gaseous Fe(C17H29)(C7H19Si2) (C17H29 has SMILES CC(C)(C)c1cc(C(C)(C)C)[c-](C(C)(C)C)c1, C7H19Si2 has SMILES C[Si](C)(C)[CH-][Si](C)(C)C), from the solid, SG P21/c, 4 formula units in the primitive cell
functional: rev-vdW-DF2
dipole moment magnitude: 1.86 D
mean distance between bonded iron and carbon atoms: 2.191 Å

Al2O3 layer on the 4H-SiC(0001) surface, O atom (bonded to 1 H at 0.96 Å and 2 Al at 1.82 to 1.98 Å; bonded to the added H; 3.2 Å into the amorphous Al2O3 from the interface at the Si face (0001) of 4H-SiC) at interstitial H (charge +1; 4.0 Å into the amorphous Al2O3 from the interface at the Si face (0001) of 4H-SiC) in a stack
functional: HSE06 ΔSCF
remark: atoms' shifts narrowly missed their lab check; one small model of the interface
O 1s core-level shift (CLS) referenced to the same atom in the defect-free cell: 3.61 eV

neutral hydrolysis of the Si-O bond in the silicon oxynitride cluster model Si(OH)3-OSi(NH2)3 in water, +3 explicit H2O, pure H2O, associative
functional: ωB97M-V/SMD//B3LYP-D4
remark: this method missed its lab check; the change with temperature is unreliable
free energy of activation ΔG_act (80 °C, max. rise from reactants or any prior minimum): 88.4 kJ/mol
log10 of the per-bond transition state theory rate in s⁻¹ at 80 °C in pure H2O: -0.2
free energy of activation ΔG_act (160 °C, max. rise from reactants or any prior minimum): 105.0 kJ/mol
log10 of the per-bond transition state theory rate in s⁻¹ at 160 °C in pure H2O: 0.3

zirconium trialuminide (I4/mmm), freestanding NW (wire axis ∥ [100], D = 0.81 nm), Strukturbericht D0₂₃, 12 atoms per translational repeat, stoichiometry Al9Zr3
functional: r2SCAN meta-GGA
remark: magnetic here, unlike the bulk, perhaps spuriously
mean change in bond length after relaxation, relative to the as-cut structure: -2.2 %
max. NW cross-sectional width (nucleus to nucleus): 6.4 Å

hydroxylated α-cristobalite SiO2(101) (single silanols, 4.9 OH/nm²), band of the bend of OH bonded to C and Hf (mixed with the wag of CH2 bonded to C and O; twist of CH2 bonded to C and O; the higher in wavenumber of 2 such; one mode per cell) at the reacting site after the step O-HfCl3* + glycol → O-HfCl2(OCH2CH2OH)* + HCl (earlier: HfCl4 binds at O-H and loses Cl as HCl), A_cell = 1.6 nm²
functional: GGA-PBEsol
remark: not checked against measurements; another conformer than in r2SCAN+rVV10; the product may have lower forms; rough, from few k-points
infrared band strength per cell, summed over the two in-plane axes: 7.1 km/mol

substitutional C on an O site with added H near the amorphous HfO2/amorphous InGaZnO4 interface, 0.9 Å from interface 1 on the amorphous InGaZnO4 side
functional: HSE06 hybrid DFT
remark: one site in one model; shallow levels aren't counted; the passivant doesn't stay bonded at the defect; includes a wider rearrangement of the stack; its depth differs with its charge
stable charge state at the VBM of amorphous InGaZnO4: 7 e
stable charge state at the CBM of amorphous InGaZnO4: 5 e

Pd_3 cluster on the clean TiC(100) surface, most stable structure located, not reacted with the substrate
functional: GGA-PBEsol
remark: the same calculation in r2SCAN+rVV10 missed its lab check
average adatom–adatom binding energy per atom of the cluster, isolated-adatom reference (positive = attractive): 0.33 eV
energy required to detach a single atom from the cluster onto the bare surface as an isolated adatom: 0.52 eV
per-atom energy with the bulk metal as zero: 0.53 eV
mean adsorption energy per atom relative to free atoms (positive = exothermic): 3.92 eV

the aqueous cleavage of the Ti-N bond of TiF3-NHTi(OH)3 (a cluster model of the oxidised surface of a nitride of Ti) by HCl, 3 further explicit waters, etchant at 1 mol/L, its parts already together, a path on which the metal first binds the new group
functional: r2SCAN-D4/SMD//B3LYP-D4
remark: this method missed its lab check; the metal has fewer neighbors than in many solids, so may react far more easily than its film; the metal may hold too few waters; ωB97M-V's barriers on metals are below measured ones; forms with a further bridge, which can be much lower, were left out
free energy of activation ΔG_act (25 °C, max. rise from reactants or any prior minimum): 36.1 kJ/mol
log10 of the pseudo-first-order Eyring rate constant per bond in s⁻¹ at 25 °C and 1 mol/L preassociated etchant: 6.5

an extra O atom in amorphous ZrB2, in one cell, at the highest saddle of the easiest endless path, with nearby atoms B 1.49, Zr 2.08, Zr 2.11, Zr 2.15 Å away
functional: r2SCAN meta-GGA
remark: a learned potential made the glass; no mode is imaginary here, as the unstable one also moves the host
wavenumber of the lowest of three localised oxygen modes in a rigid host: 477 1/cm
ν2 of O (fixed host, ν1 ≤ ν2 ≤ ν3): 552 1/cm
wavenumber of the highest of three localised oxygen modes in a rigid host: 619 1/cm

ferroelectric orthorhombic hafnium oxide, (N_O + N_O) complex, charge -1, spin 1/2, on the O site with 3 Hf at a mean 2.10 Å and the O site with 4 Hf at a mean 2.18 Å, about C1 symmetry, nucleus: N with 3 Hf at 2.10 to 2.17 Å, part of the defect and with the most spin
functional: DD-PBE0 on HSE06 geometries
remark: this charge is never the stable one; the electron may be partly the host's own
¹⁴N isotropic hyperfine coupling constant: 18.4 MHz
dipolar hyperfine coupling T of ¹⁴N (A∥ = A_iso + 2T): 36.0 MHz
e²Qq/h (¹⁴N): 5.87 MHz
spin-up minus spin-down electron count in the atom's Voronoi cell: 0.806 electrons

bare Ge(001)-2×1 surface, reaction PH2C(CH3)3(g) → PH2* + C(CH3)3* (dissociative adsorption; the two halves go to the two atoms of one dimer) at whichever two nearby dimer atoms give the lowest path (bare Ge and bare Ge), lateral cell area of 2.56 nm²
functional: r2SCAN+rVV10
ZPE shift of the initial-state adsorption energy (before reaction): 0.03 eV
ZPE correction to the reaction energy, separated reactants → product: -0.02 eV

gas-phase silylation reaction PtCl2(CO)2 + SiHCl3 → Pt(SiCl3)Cl(CO)2 + HCl
functional: r2SCAN-D4//ωB97X-D3(BJ)
remark: not checked against measurements
enthalpy change of the reaction at 298 K: -20.1 kJ/mol

initially clean Ag(111) after adsorption of 4.6 Br atoms per nm², reaction Br(g) → Br(surface), A = 0.86 nm² per surface cell
functional: rev-vdW-DF2//r2SCAN+rVV10
remark: r2SCAN+rVV10 missed its lab check
integral reaction energy at this coverage, averaged from zero coverage: -2.87 eV

nickel disilicide (Fm-3m), one N atom captured by the Si monovacancy, N coordinated by 3 Si and 1 Ni, vacancy formation energy included, N from NH3 releasing H2, removed Si referenced to elemental Si
functional: r2SCAN meta-GGA
remark: not checked against measurements
solution energy E_sol excluding zero-point energy: 2.56 eV
dissolution energy including zero-point vibrational energy: 2.16 eV

gallium arsenide, (V_As + C_As) complex, charge -1, spin 1/2, about C1 symmetry, nucleus: As with 4 Ga at 2.44 to 2.49 Å, 2.49 Å from the atom with the most spin
functional: HSE06 hybrid DFT
remark: this charge is never the stable one; the isotropic part lacks core polarization; in a test radical the isotropic part was over 25% off the all-electron value
⁷⁵As hyperfine principal component A1 (ordered by increasing magnitude): 102 MHz
arsenic-75 hyperfine tensor eigenvalue with the middle absolute value: 107 MHz
principal HFCC A(⁷⁵As), greatest in magnitude: 153 MHz

parallel bilayer of GaSe-type AlS on HfS2 in AbC BccB stacking, atomic planes listed from the bottom, A/B/C for anions, layers strained to share one in-plane unit cell
functional: DFT-LDA
remark: not checked against measurements
VBM relative to the vacuum level above: -6.284 eV
E_CBM w.r.t. the vacuum above the top surface: -5.437 eV

β-gallium oxide (C2/m), (Ti_Ga + C_O) complex, charge 0, spin 1/2, on the Ga site with 6 O at a mean 2.00 Å and the O site with 3 Ga at a mean 1.87 Å, about Cs symmetry, nucleus: Ti with 1 C at 1.91 Å and 5 O at 1.92 to 2.15 Å, part of the defect, 1.91 Å from the atom with the most spin
functional: HSE06 hybrid DFT
remark: not checked against measurements; this charge is never the stable one
CQ(⁴⁷Ti): -45.9 MHz
asymmetry parameter of the electric-field-gradient (EFG) tensor: 0.72

Al diffusion along the Σ3 (112)[1-10] symmetric tilt grain boundary in fcc Ir
functional: r2SCAN meta-GGA
remark: this method missed its lab check
E_seg relative to the most stable bulk Ir site (negative = bound): -0.11 eV

corundum (alumina), Ru_Al defect, charge 0, spin 1/2, about C3 symmetry, nucleus: Al with 6 O at 1.84 to 2.02 Å, 2.67 Å from the atom with the most spin
functional: PBEsol on HSE06 geometries
quadrupole coupling constant CQ(²⁷Al): 4.04 MHz
spin-up minus spin-down electron count in the atom's Voronoi cell: 0.004 electrons

zb Al0.75Sc0.25N with 2.08% anion substitution by P, σ = 0, single SQS configuration, Al36Sc12PN47
functional: r2SCAN meta-GGA
remark: not checked against measurements
ΔE relative to wurtzite: 98.6 meV per formula unit

Si dangling bond (backed by two Si and one O) with added CH3 near the interface of HfO2/SiO2 on Si(001), 0.5 Å into the silicon from its lower (001) interface with SiO2 (interface 4)
functional: HSE06 hybrid DFT
remark: one site in one model; the site was built around H, so may be tight; a lower structure may be missing; its depth differs with its charge; not checked against measurements
passivation reaction energy (negative if exothermic) exchanging atoms with graphite and H2 molecules (Fermi level at mid-gap of Si): -2.33 eV
passivation energy with CH4, releasing 1/2 H2 (negative if exothermic, Fermi level at Si midgap): -0.96 eV

clean Pt(111) surface, N atom (in NH2; bonded to 2 H, and to 2 Pt of the surface) of the adsorbed product of the step NH3 → NH2* + H* (NH3 dissociates at a bond to H), 0.94 nm⁻² coverage
functional: PBEsol ΔSCF on r2SCAN+rVV10 geometries
remark: not checked against measurements; the program warned about the relaxation's electronic state; the product may have lower forms
XPS chemical shift of N 1s vs. N bonded to 3 H in NH3(g) (adsorbate-free surface work function added): -1.22 eV

initially bare cubic TaN(100), then modified (added F: 10.4 per nm²), recoil ejection of F from the surface, T = 0 K, cell area A = 0.77 nm², E_recoil = 6.123 eV, outward and ⊥ surface, outermost F bound to 1 surface Ta, single trajectory
functional: r2SCAN molecular dynamics
maximum restoring force on the F atom: 4.34 eV/Å
F rise at F_max: 0.53 Å
polar emission angle as the F comes clear of the surface: 5 degrees
E∥ of F as it clears the surface: 0.01 eV
instantaneous kinetic energy of the substrate atoms as the F breaks clear: 0.14 eV
maximum atomic displacement in the slab as the F atom clears the surface: 0.28 Å

the reaction HCl* → Cl* + H* on Al-terminated Al3Ta(110) precovered with 8.6 Cl per nm², 1.4 nm² cell
functional: rev-vdW-DF2
remark: this method missed its lab check on clean surfaces' barriers; the layer has a lower arrangement that the search missed; the surface itself rearranges; may include a further rebuilding of the surface
transition-state level on the energy profile, with the gas-phase reactant as zero: 0.46 eV
change in apparent activation energy relative to the clean surface, both measured from the gas phase: 0.59 eV